Calculated properties

* Ni2PdSb4 (C2/m), (001) facet, 15.9 Å film: GGA-PBEsol electronic DOS in a window of about ±0.2 eV centered on the Fermi energy 0.516 states/eV per atom
* zincblende indium monoantimonide: GGA-PBE (remark: doubtful) largest normal-mode wavenumber at the simulation cell's Brillouin-zone center 157.9 cm^-1
* lutetium orthoaluminate (R3c), (11-20) facet, 10.5 Å film: PBE+D4 ionization potential (IP) 6.2 eV
* Cs4SnGeICl11 (Cm): PET-OMAD-S (machine-learned potential) B0 11 GPa
* CdSnF6 (R-3), Sb-for-Sn substitution (Sb_Sn), 1 in 4: PBEsol+D3 total spin magnetic moment of the cell 0.926 μ_B, maximum spin magnetic moment on a single atom 0.266 μ_B
* RhO2 (P42/mnm), F substituting for O, 1 in 16: GGA-PBEsol ΔE_sub -0.5 eV
* BaSrGaVO6 (F-43m): GGA-PBEsol formation energy -2.6 eV/atom
* hcp Pd (P63/mmc), (10-10) surface, 14.4 Å film: r²SCAN surface energy γ 1.5 J m⁻² [measured: Pd (fcc, Fm-3m): mean surface energy = 2.1 J/m²]
* zinc monoxide (F-43m), (110) facet, 6.4 Å film: r²SCAN surface energy γ 1.1 J m⁻²
* ScPb2NbO6 (Amm2), N-for-O substitution (N_O) (next to 1 Nb, 1 Pb and 1 Sc), 16.7% N: GGA-PBE a-axis length 8.320 Å, b lattice parameter 5.824 Å, c-axis lattice parameter 6.000 Å, average distance from the dopant site to its 3 nearest neighbors 2.222 Å, change in cell volume per atom 1.066 %
* Sb2Se2Te (R3m), sheet, 1 layer: DFT-LDA (remark: doubtful) conduction band minimum below the vacuum level 4.4 eV
* YMoSe3 (P3m1), nanosheet, 2 layers: DFT-LDA net spin moment 0.1 Bohr magnetons per atom
* β-InSe (P63/mmc), S substituting for Se, 1 in 16: PET-OMat-S+D3(BJ) (machine-learned potential) ΔE_sub -0.2 eV
* CoAgCu (P21/m), (010) facet, 5.4 Å film: GGA-PBE work function 4.3 eV
* KCrS2 (R-3m), Na substituting for K, 1 in 7: revTPSS total spin magnetic moment of the cell 21 μ_B, maximum spin magnetic moment on a single atom 2.991 μ_B
* CoCuAl (F-43m), (110) facet, 9.8 Å film: GGA-PBEsol net spin moment 0.3 Bohr magnetons per atom